Task: estimate the BLYP result for substitutional Cl on the O site (ClO) (site 1 of 3) in Hf1 La2 O5 [C2/c] (Cl doping level: 10%).
Answer: calculated max. energy gap near EF 2.517 eV and calculated energy of the lowest unoccupied state relative to the highest occupied state 0.170 eV

Task: estimate the r2SCAN result for a neutral N interstitial defect (N_i) in Ru1 Ta3 [Pm-3n] (32-atom supercell).
Answer: maximum host-atom displacement Δr_max 0.361 Å

Q: What does GAM give for Nb1 Rh1(010) [P2_1/m] (film thickness 9.1 Å) (remark: doubtful: it includes the strain energy of another functional's geometry)?
A: The surface energy per unit area is 2.5 J/m2.

Q: What does PBEsol give for Li1 Ru1 Si1 Ta1 [F-43m] (remark: without LO-TO splitting)?
A: The highest-frequency Γ mode without LO–TO splitting is 471 cm-1.

Task: estimate the HSE06 result for a (001) surface slab of Cu1 Pt2 (~11 Å thick).
Answer: calculated bandgap 0.0 eV

Task: estimate the rVV10 result for Hf2ZrTiSe8 [C2/m].
Answer: formation energy per atom -1.2 eV per atom

Task: estimate the r2SCAN result for Ru2Ir9Ni [P4/mmm].
Answer: cell length a 3.807 Å and lattice constant c 11.45 Å

Task: estimate the vdW-DF3-opt2 result for Ge1 Ir2 La1 Si1(100) [I4mm] (film thickness 4.1 Å) (remark: doubtful: it includes the strain energy of another functional's geometry).
Answer: surface energy per unit area 1.8 J/m2

Task: estimate the PET-OMat-S (machine-learned potential) result for a neutral Sb vacancy (site 3 of 3) in Ga7As4Sb3 [Cm] (28-atom cell, from the pure elements).
Answer: defect formation energy 2.4 eV

Q: What does LDA+SOC give for Fe6 Ge6 Sc1(10-11) [P6/mmm] (film thickness 3.8 Å) (remark: not the ground state)?
A: The workfunction is 4.7 eV.

Q: What does mBEEF give for a (10-10) surface slab of Nb1 P3 Ta2 (~10 Å thick ({11-20} of the parent hexagonal lattice), outermost Ta replaced by W)?
A: The density of states within about 0.2 eV of the Fermi energy is 0.587 states/eV per atom.

Task: estimate the LDA result for As2 Ga1 In2 Sb1 [P-3m1] (remark: doubtful: it includes the strain energy of another functional's geometry).
Answer: formation energy per atom 0.0 eV per atom

Q: What does optB88-vdW give for Mo2 Ta2 W1(010) [Fmm2] (film thickness 4.6 Å)?
A: The density of states within about 0.2 eV of the Fermi energy is 1.222 states/eV per atom.

Q: What does HSEsol give for the (100) surface of RbSrSb [P4/nmm] (14.0 Å film)?
A: The calculated lowest direct band-gap energy E_dir is 1.344 eV.

Task: estimate the r2SCAN+D3(BJ)-ATM result for a neutral Y-site vacancy (VY) in In1 N3 Sc1 Y1 [P4/nmm] (48-atom cell, μi = μi(pure element)).
Answer: defect formation energy 9.7 eV

Task: estimate the HSE06 result for a neutral Ge antisite on the Al site (GeAl) in Al3 Ge2 Pt1 Y3 [P-62m] (27-atom supercell).
Answer: density of states within about 0.4 eV of the Fermi energy 0.318 states/eV per atom

Q: What does PBEsol give for a (100) surface slab of Ag3 Pd1 (approximately 12 Å in thickness, {0001}-oriented in the parent hexagonal frame, gold in place of the outermost silver)?
A: The ⟨dNN⟩ is 2.802 Å, the thickness t measured between outermost atomic centres is 9.319 Å and the distance from a substituted site to the nearest host atom in the film is 2.804 Å.

Q: What does PBEsol give for Ta2AlC MAX phase(10-10) [P6_3/mmc] (film thickness 5.3 Å)?
A: The surface energy per unit area is 3.0 J/m2.

Q: What does r2SCAN give for Cl5 K2 Ni1 [I4mm]?
A: The formation energy per atom is -1.5 eV per atom.

Task: estimate the HSE06 result for the (100) surface of Hg2Zn3S5 [Imm2] (7.8 Å film).
Answer: ionisation energy 6.5 eV

Q: What does LDA give for a neutral Ti-site vacancy (VTi) in Mn4 Mo1 Ti1 [F-43m] (24-atom supercell)?
A: The density of states within about 0.4 eV of the Fermi energy is 1.393 states/eV per atom.

Task: estimate the r2SCAN+D3(BJ)-ATM result for the (110) surface of HfTiNbPd [P4mm] (6.9 Å film).
Answer: workfunction 4.2 eV

Q: What does PBEsol give for substitutional Bi on the In site (BiIn) in In2 Sc3 Te6 [C2/m] (site fraction 1/6)?
A: The density of states within about 0.4 eV of the Fermi energy is 0.177 states/eV per atom.

Q: What does PET-OMat-S (machine-learned potential) give for TaNb3Pt4Si4 [Pm]?
A: The isotropic shear modulus μ (Hill approximation) is 88.02 GPa, the Hill Young's modulus EH is 232.4 GPa, the Γ-point frequency of the computational cell's topmost phonon branch is 412.1 cm-1, the NbPtSi–TaPtSi mixing energy (Pnma endmembers as reference) is -1.976 meV/atom, the ν (Hill average) is 0.320 and the polycrystalline longitudinal elastic wave velocity vl is 5.227 km s⁻¹.

Q: What does HSE06 give for Au2 Ga1 La2 [P4/mbm]?
A: The density of states within about 0.4 eV of the Fermi energy is 0.577 states/eV per atom.

Task: estimate the HSE06 result for Ag2 Al2 Sr1 [P4/nmm].
Answer: calculated bandgap 0.0 eV

Q: What does PBEsol give for substitutional Ti on the Zr site (TiZr) in Cu1 Hf4 Zr1 [P4/mmm] (site fraction 1/4)?
A: The density of states within about 0.4 eV of the Fermi energy is 1.058 states/eV per atom.

Task: estimate the PBEsol+D3 result for Al1 Ca2 Si1 [Amm2].
Answer: density of states within about 0.2 eV of the Fermi energy 0.381 states/eV per atom and average Fermi velocity 3.917 10⁵ m/s

Task: estimate the HSE12 result for a (100) surface slab of Hf2 In5 (~10 Å thick).
Answer: calculated bandgap 0.0 eV

Q: What does PBEsol give for Ti2Ge [P4/nmm]?
A: The volume per atom is 16 A^3/atom.

Task: estimate the AM05 result for In4Al4N2As5P [Cm].
Answer: density of states within about 0.4 eV of the Fermi energy 0.157 states/eV per atom

Task: estimate the r2SCAN+rVV10 result for Ge1 Sb2 Se4 [Cm] (remark: doubtful: the gap is so narrow that the bands may be inverted).
Answer: harmonic mean of the directional hole effective masses 0.187 m_0